Calculated properties

DFT-r2SCAN gives the N–C complex (N_i–C_Si) in c-silicon (in the q = -1 charge state) (remark: such values missed their lab check; one k-point can split like atoms by about 0.3 eV; the frozen core may make Si's shifts 10 to 20% too large) an initial-state Si 2p core-level shift (CLS) in binding energy vs. pristine bulk, mean over 2 atoms 3.8 Å from the defect centre of -0.61 eV, an initial-state Si 2p BE shift vs. pristine bulk (one atom, 4.4 Å from defect center) of -0.23 eV, an initial-state Si 2p BE shift vs. pristine bulk (one atom, 4.9 Å from defect center) of -0.47 eV and an initial-state Si 2p BE shift vs. pristine bulk (one atom, 5.0 Å from defect center) of -0.28 eV.